When a surface Rh atom (bonded to H and 9 Rh, and to Si of the adsorbate; 0.1 Å above the adsorbate-free surface's top heavy atom) beside the adsorbed product of the step SiH2Cl* → SiH2* + Cl* (earlier: SiH2Cl2 dissociates at its bond to Cl) on bare Rh(111) (coverage 1.01 per nm²) is calculated with r2SCAN+rVV10 (remark: the product may have lower forms), the bonded Rh–H distance is 1.73 Å, the shortest Rh–Rh bond is 2.66 Å, the upper end of the Rh–Rh bond-length range is 2.74 Å and the d(Rh–Si_ads) is 2.28 Å.